DFT results

With rev-vdW-DF2, we obtain for the band of the O-H stretch of hydrogen-bonded OH bonded to Si (one mode per cell) at the reacting site after the step O-H* + O-Si(nPr)Cl2* → (O)2Si(nPr)Cl* + HCl (earlier: Si(nPr)Cl3 binds at O-H and loses Cl as HCl) on a-SiO2 terminated by OH at an areal density of 4.1 nm⁻² (slab model with a cell area of 1.5 nm²) (remark: not checked against measurements; one small patch, and a learned potential made the glass; the product may have lower forms) an I_IR per cell (E ⊥ surface) of 6.9 km/mol.